When Nd11Ni4In9 (space group Cmmm) is calculated with r2SCAN meta-GGA, the In 5p PDOS per atom integrated over occupied states is 2.2 and the band center ε_5p − E_F of occupied In states is -1.85 eV. We ran r2SCAN meta-GGA on BaCa2Mg2Ga2 (space group R-3m) and found that its Ba 5p PDOS per atom integrated over occupied states is 6.0, its band center ε_5p − E_F of occupied Ba states is -14.08 eV, its Ga 4s PDOS per atom integrated over occupied states is 1.6, its band center ε_4s − E_F of occupied Ga states is -5.77 eV, its Ga 4p PDOS per atom integrated over occupied states is 3.9 and its band center ε_4p − E_F of occupied Ga states is -1.11 eV. When La2Cu2I (space group P-6m2) is calculated with r²SCAN+rVV10, the La 5d PDOS per atom integrated over occupied states is 2.3, the band center ε_5d − E_F of occupied La states is -2.15 eV, the La 4f PDOS per atom integrated over occupied states is 0.2, the band center ε_4f − E_F of occupied La states is -1.91 eV, the Cu 3d PDOS per atom integrated over occupied states is 9.6 and the band center ε_3d − E_F of occupied Cu states is -3.33 eV. We ran r²SCAN+rVV10 on Ba3NI3 (space group C2/m) and found that its Ba 5p PDOS per atom integrated over occupied states is 6.0, its Ba 5p-band center vs. VBM (occupied states) is -12.62 eV, its N 2p PDOS per atom integrated over occupied states is 4.7, its N 2p-band center vs. VBM (occupied states) is -0.24 eV, its I 5p PDOS per atom integrated over occupied states is 5.7 and its I 5p-band center vs. VBM (occupied states) is -3.02 eV. We ran r²SCAN+rVV10 on CsSnPS4 (space group Pnma) and found that its S 3p PDOS per atom integrated over occupied states is 4.6 and its S 3p-band center vs. VBM (occupied states) is -2.62 eV. When Eu2YbNbO6 (space group P21/c) is calculated with r2SCAN meta-GGA, the Eu 5d PDOS per atom integrated over occupied states is 0.9, the Eu 5d-band center vs. VBM (occupied states) is -5.23 eV, the Eu 4f PDOS per atom integrated over occupied states is 6.7, the Eu 4f-band center vs. VBM (occupied states) is -0.31 eV, the Yb 5d PDOS per atom integrated over occupied states is 1.0 and the Yb 5d-band center vs. VBM (occupied states) is -5.39 eV. We ran r2SCAN meta-GGA on Y3Cu (space group Immm) and found that its Y 4d PDOS per atom integrated over occupied states is 2.1, its band center ε_4d − E_F of occupied Y states is -1.16 eV, its Cu 3d PDOS per atom integrated over occupied states is 9.7 and its band center ε_3d − E_F of occupied Cu states is -3.12 eV. When Y2Mg3Pd2 (space group C2/m) is calculated with r2SCAN meta-GGA, the Y 4d PDOS per atom integrated over occupied states is 2.2, the band center ε_4d − E_F of occupied Y states is -1.96 eV, the Pd 4d PDOS per atom integrated over occupied states is 9.4 and the band center ε_4d − E_F of occupied Pd states is -3.46 eV. We ran r2SCAN meta-GGA on SrAgAsO4 (space group Imma) and found that its O 2p PDOS per atom integrated over occupied states is 5.1 and its O 2p-band center vs. VBM (occupied states) is -2.97 eV. When C10H8CdClN3S (space group P-1) is calculated with r²SCAN+rVV10, the H 1s PDOS per atom integrated over occupied states is 0.6, the H 1s-band center vs. VBM (occupied states) is -5.94 eV, the S 3p PDOS per atom integrated over occupied states is 4.3, the S 3p-band center vs. VBM (occupied states) is -1.88 eV, the Cl 3p PDOS per atom integrated over occupied states is 5.7 and the Cl 3p-band center vs. VBM (occupied states) is -1.51 eV. We ran r2SCAN meta-GGA on SrPtZnAl (space group R3m) and found that its Pt 5d PDOS per atom integrated over occupied states is 9.3, its band center ε_5d − E_F of occupied Pt states is -3.62 eV, its Zn 3d PDOS per atom integrated over occupied states is 10, its band center ε_3d − E_F of occupied Zn states is -7.61 eV, its Al 3p PDOS per atom integrated over occupied states is 2.9 and its band center ε_3p − E_F of occupied Al states is -2.94 eV. When TaPt9Ga2 (space group P4/mmm) is calculated with r2SCAN meta-GGA, the Ga 4p PDOS per atom integrated over occupied states is 2.1 and the band center ε_4p − E_F of occupied Ga states is -4.98 eV. We ran r²SCAN+rVV10 on La3IrSb (space group Pnma) and found that its Sb 5s PDOS per atom integrated over occupied states is 1.5, its band center ε_5s − E_F of occupied Sb states is -9.31 eV, its Sb 5p PDOS per atom integrated over occupied states is 3.7 and its band center ε_5p − E_F of occupied Sb states is -2.52 eV. We ran r2SCAN meta-GGA on MgZr4Ru5 (space group P4/mmm) and found that its Zr 4d PDOS per atom integrated over occupied states is 2.9, its band center ε_4d − E_F of occupied Zr states is -2.59 eV, its Ru 4d PDOS per atom integrated over occupied states is 7.5 and its band center ε_4d − E_F of occupied Ru states is -2.20 eV. We ran r2SCAN meta-GGA on Mg2Rh3In5 (space group C2/c) and found that its Rh 4d PDOS per atom integrated over occupied states is 8.6, its band center ε_4d − E_F of occupied Rh states is -2.37 eV, its In 5s PDOS per atom integrated over occupied states is 1.1, its band center ε_5s − E_F of occupied In states is -5.94 eV, its In 5p PDOS per atom integrated over occupied states is 2.2 and its band center ε_5p − E_F of occupied In states is -3.45 eV. We ran r2SCAN meta-GGA on Y7Co6Al7 (space group P4/mbm) and found that its Y 4d PDOS per atom integrated over occupied states is 2.2, its band center ε_4d − E_F of occupied Y states is -2.08 eV, its Co 3d PDOS per atom integrated over occupied states is 7.9, its band center ε_3d − E_F of occupied Co states is -1.69 eV, its Al 3p PDOS per atom integrated over occupied states is 2.3 and its band center ε_3p − E_F of occupied Al states is -2.50 eV. We ran r²SCAN+U on BaSr7Mn3Ti5O24 (space group Cm) and found that its O 2p PDOS per atom integrated over occupied states is 5.1 and its O 2p-band center vs. VBM (occupied states) is -2.33 eV. We ran r²SCAN+rVV10 on Tl3ThNp2Te6 (space group C2/m) and found that its Np 6d PDOS per atom integrated over occupied states is 2.1, its Np 5f PDOS per atom integrated over occupied states is 4.2, its band center ε_5f − E_F of occupied Np states is -1.93 eV, its Te 5s PDOS per atom integrated over occupied states is 1.7, its band center ε_5s − E_F of occupied Te states is -12.03 eV and its Te 5p PDOS per atom integrated over occupied states is 4.4. When Ca3IrZn2 (space group Pnma) is calculated with r2SCAN meta-GGA, the Ir 5d PDOS per atom integrated over occupied states is 8.8, the band center ε_5d − E_F of occupied Ir states is -2.30 eV, the Zn 3d PDOS per atom integrated over occupied states is 10 and the band center ε_3d − E_F of occupied Zn states is -7.36 eV. We ran r²SCAN+rVV10 on AgSnSe (space group P21/c) and found that its Ag 4d PDOS per atom integrated over occupied states is 9.8, its band center ε_4d − E_F of occupied Ag states is -4.92 eV, its Sn 5s PDOS per atom integrated over occupied states is 1.7, its band center ε_5s − E_F of occupied Sn states is -7.00 eV, its Sn 5p PDOS per atom integrated over occupied states is 2.3 and its band center ε_5p − E_F of occupied Sn states is -3.73 eV. We ran r2SCAN meta-GGA on Nb10Mo (space group C2/m) and found that its Nb 4d PDOS per atom integrated over occupied states is 4.2, its band center ε_4d − E_F of occupied Nb states is -1.70 eV, its Mo 4d PDOS per atom integrated over occupied states is 5.3 and its band center ε_4d − E_F of occupied Mo states is -1.87 eV. We ran r2SCAN meta-GGA on La2Mn2Cu15 (space group R-3m) and found that its Cu 3d PDOS per atom integrated over occupied states is 9.7 and its band center ε_3d − E_F of occupied Cu states is -3.24 eV. When Li2(SH)(SeH) (space group Pm) is calculated with r2SCAN meta-GGA, the H 1s PDOS per atom integrated over occupied states is 0.6, the H 1s-band center vs. VBM (occupied states) is -4.30 eV, the Se 4p PDOS per atom integrated over occupied states is 4.9, the Se 4p-band center vs. VBM (occupied states) is -1.55 eV, the S 3p PDOS per atom integrated over occupied states is 5.0 and the S 3p-band center vs. VBM (occupied states) is -2.00 eV. We ran r2SCAN meta-GGA on BaGdZn3GaO7 (space group P63mc) and found that its Ba 5p PDOS per atom integrated over occupied states is 5.9, its Ba 5p-band center vs. VBM (occupied states) is -11.68 eV, its Gd 5d PDOS per atom integrated over occupied states is 1.2, its Gd 5d-band center vs. VBM (occupied states) is -2.85 eV, its Gd 4f PDOS per atom integrated over occupied states is 7.1 and its Gd 4f-band center vs. VBM (occupied states) is -2.13 eV.